Formula; System; Method; Remark; Formation energy from the bulk rutile polymorph (P42/mnm) [meV per cation]; Bulk energy of the corresponding polymorph with respect to rutile (P42/mnm) [meV per cation]
a free-standing (100) film of 8 cation layers cut from brookite (Pbca) TiO2; indexed on a 9.2 × 5.4 × 5.1 Å cell, bare; HSE06 on r²SCAN+rVV10 geometries; "not checked against measurements; these methods wrongly put other TiO2 phases below rutile"; 172.4; -41.7